Task: estimate the r²SCAN result for TmRhB4 (Pbam).
Answer: mean Bader basin volume (Tm) 12.5 Å³, mean Bader basin volume (Rh) 14.0 Å³ and mean Bader basin volume (B) 8.3 Å³

Task: estimate the r²SCAN result for Sr₃H₅Cl (Cmcm).
Answer: mean Bader basin volume (Sr) 19.0 Å³, mean Bader basin volume (H) 12.6 Å³ and mean Bader basin volume (Cl) 32.8 Å³

Task: estimate the r2SCAN+rVV10 result for Y₆As₃TeSe₂ (C2/m).
Answer: mean Bader basin volume (Y) 16.0 Å³, mean Bader basin volume (As) 33.2 Å³, mean Bader basin volume (Te) 38.2 Å³ and mean Bader basin volume (Se) 33.2 Å³

Task: estimate the r²SCAN result for Ca₂FePdN (P4/mmm).
Answer: mean Bader basin volume (Ca) 13.2 Å³, mean Bader basin volume (Fe) 17.6 Å³, mean Bader basin volume (Pd) 32.2 Å³ and mean Bader basin volume (N) 14.4 Å³

Q: What does r²SCAN give for Pt3Ga5Si (C2/c)?
A: The mean Bader basin volume (Pt) is 23.7 Å³, the mean Bader basin volume (Ga) is 13.9 Å³ and the mean Bader basin volume (Si) is 13.2 Å³.

Q: What does r²SCAN give for La₄Pt₂Cu₅ (P2/m)?
A: The mean Bader basin volume (La) is 22.8 Å³, the mean Bader basin volume (Pt) is 25.1 Å³ and the mean Bader basin volume (Cu) is 21.1 Å³.

Task: estimate the r2SCAN+rVV10 result for MgZrBi2 (P4/mmm).
Answer: mean Bader basin volume (Mg) 8.5 Å³, mean Bader basin volume (Zr) 19.9 Å³ and mean Bader basin volume (Bi) 35.4 Å³

Q: What does r²SCAN give for SrZnAs2 (I4/mmm)?
A: The mean Bader basin volume (Sr) is 19.1 Å³, the mean Bader basin volume (Zn) is 14.1 Å³ and the mean Bader basin volume (As) is 29.1 Å³.